Simulation summary

tetragonal Al₂Cu₂Pd₂TiZr [P-4m2, tetragonal], Cu(Pd)⁰ center, vs. pure elements, 32 atoms/cell by r²SCAN+D3(BJ) (remark: doubtful: it includes the strain energy of another functional's geometry) → formation enthalpy 0.97 eV
tetragonal Al₂GaInN₄ [P-42c, tetragonal], v(Al)⁰ center (site 1 of 2), vs. pure elements, 32 atoms/cell by r2SCAN → formation enthalpy 9.35 eV
NbTe5 [Cmcm], neutral Te-on-Nb antisite, 36-atom cell, Nb-rich by HSE06+D3(BJ) (remark: doubtful: it includes the strain energy of another functional's geometry) → formation enthalpy 3.00 eV
hexagonal C₂SeSnTi₄ [P-6m2, hexagonal], Ti(Sn)⁰ center, vs. pure elements, 32 atoms/cell by HSE06 (remark: doubtful: it includes the strain energy of another functional's geometry) → formation enthalpy 1.44 eV
monoclinic AlN₂Sc [Cm, monoclinic], v(Sc)⁰ center (site 3 of 3), vs. pure elements, 36 atoms/cell by PBEsol → formation enthalpy 8.68 eV
hexagonal CoTa [P6₃/mmc, hexagonal], Ta(Co)⁰ center, 36-atom cell, Co-rich growth conditions by HSE06 (remark: doubtful: it includes the strain energy of another functional's geometry) → formation enthalpy -0.28 eV
tetragonal AlAu₂BaSn [P4/nmm, tetragonal], v(Sn)⁰ center, vs. pure elements, 30 atoms/cell by PET-OMat-S (machine-learned potential) → formation enthalpy 0.90 eV
hexagonal Cu₃Ta₄ [P6/mmm, hexagonal], Cu(Ta)⁰ center (14-fold site), 28-atom cell, Cu-rich growth conditions by mBEEF (remark: doubtful: it includes the strain energy of another functional's geometry) → formation enthalpy 1.14 eV
monoclinic Al₄As₃InP₂ [Cm, monoclinic], v(Al)⁰ center (site 2 of 4), vs. pure elements, 30 atoms/cell by PBEsol → formation enthalpy 4.28 eV
trigonal Si₁₅Sn [P3m1, trigonal], v(Si)⁰ center (site 2 of 15), 64-atom cell, Sn-rich growth conditions by MACE-MPA-0 (machine-learned potential) (remark: doubtful) → formation enthalpy 0.32 eV
MoIr2Co [Cmcm], neutral Co-on-Ir antisite, 32-atom cell, from the pure elements by r2SCAN (remark: doubtful: the cells may be in different spin or electronic states, so their differences needn't come from the stated change) → formation enthalpy -0.49 eV
Sc3Pd12Sb [P4/mmm], neutral Pd-on-Sc antisite (site 2 of 2), 32-atom cell, from the pure elements by r²SCAN+D3(BJ)-ATM → formation enthalpy 3.47 eV
V3MnO8 [C2], neutral O vacancy (site 1 of 4), 24-atom cell, from the pure elements by HSE06 (remark: not the ground state; doubtful: it includes the strain energy of another functional's geometry) → formation enthalpy 4.53 eV
tetragonal AlKO₄Si [I-4, tetragonal], Si(Al)⁰ center, vs. pure elements, 28 atoms/cell by r2SCAN → formation enthalpy 3.88 eV
InGa6P2As5 [Imm2], neutral Ga vacancy (site 5 of 6), 28-atom cell, from the pure elements by r2SCAN → formation enthalpy 4.18 eV
rhombohedral Cl₆LiTiTl₂ [R-3, rhombohedral], v(Li)⁰ center, vs. pure elements, 40 atoms/cell by r2SCAN (remark: doubtful: the run may have ended in a false, metastable or unconverged electronic or spin state) → formation enthalpy 1.73 eV